Simulation summary

* orthorhombic MgCd$_{2}$ZnO$_{4}$ (space group Imma): MACE-MPA-0 (machine-learned potential) shear modulus (Hill average) 53.31 GPa, Young's modulus (Hill average) 141.8 GPa, Poisson's ratio (Hill average) 0.330, longitudinal speed of sound in a polycrystal 5.597 km/s, transverse speed of sound in a polycrystal 2.820 km/s, elastic Debye temperature 414.4 K
* triclinic ZnGaAlSeTe$_{3}$ (space group P1): SevenNet-l3i5 (machine-learned potential) shear modulus (Hill average) 18.22 GPa, Young's modulus (Hill average) 45.65 GPa, Poisson's ratio (Hill average) 0.253, longitudinal speed of sound in a polycrystal 3.356 km/s, transverse speed of sound in a polycrystal 1.930 km/s, elastic Debye temperature 204.8 K
* tetragonal SnC$_{5}$Si$_{2}$ (space group I$\bar{4}$): PET-OMAD-S (machine-learned potential) shear modulus (Hill average) 163.8 GPa, Young's modulus (Hill average) 394.2 GPa, elastic constant C11 377.0 GPa, elastic constant C12 136.4 GPa, elastic constant C13 141.1 GPa, elastic constant C33 402.4 GPa
* tetragonal HfZr$_{2}$SiO$_{8}$ (space group P$\bar{4}$2m): MACE-MPA-0 (machine-learned potential) shear modulus (Hill average) 82.59 GPa, Young's modulus (Hill average) 222.0 GPa, elastic constant C11 376.8 GPa, elastic constant C12 165.7 GPa, elastic constant C13 166.1 GPa, elastic constant C33 385.4 GPa
* Cu2InAlSeS3 (space group P1): PET-OMAD-S+D3(BJ) (machine-learned potential) shear modulus (Hill average) 25.53 GPa, Young's modulus (Hill average) 69.43 GPa, Poisson's ratio (Hill average) 0.360, longitudinal speed of sound in a polycrystal 4.968 km/s, transverse speed of sound in a polycrystal 2.325 km/s, elastic Debye temperature 289.4 K
* tetragonal AuCd$_{2}$AlSe$_{4}$ (space group I$\bar{4}$2m): PBEsol shear modulus (Hill average) 15.87 GPa, Young's modulus (Hill average) 43.75 GPa, elastic constant C11 74.19 GPa, elastic constant C12 53.46 GPa, elastic constant C13 52.79 GPa
* tetragonal Hf$_{3}$LiAl$_{2}$ (space group P4/mmm): PET-MAD-S 1.6 (machine-learned potential) shear modulus (Hill average) 45.71 GPa, Young's modulus (Hill average) 119.5 GPa, elastic constant C11 166.2 GPa, elastic constant C12 60.42 GPa, elastic constant C13 84.56 GPa, elastic constant C33 136.5 GPa
* cubic HfCu$_{4}$Zn (space group F$\bar{4}$3m): PET-OMat-S (machine-learned potential) shear modulus (Hill average) 56.40 GPa, Young's modulus (Hill average) 148.2 GPa, elastic constant C11 183.3 GPa, elastic constant C12 107.1 GPa, elastic constant C44 73.33 GPa, Poisson's ratio (Hill average) 0.314